Simulation summary

Compound & Case & Theory & Remark & Distance from Ir to its nearest neighbor [angstrom] \\
\hline
iridium interstitial in amorphous Si$_2$N$_2$O & charge state -1, averaged over the lowest-energy site in each cell & DFT-r2SCAN & this method missed its lab check; a learned potential made the glass; the guest binds to a flaw of the glass in some cells & 2.04 \\
iridium interstitial in amorphous GeSe$_2$ & charge state 0, averaged over the lowest-energy site in each cell & DFT-r2SCAN & this method missed its lab check; a learned potential made the glass; the guest binds to a flaw of the glass in some cells & 2.38 \\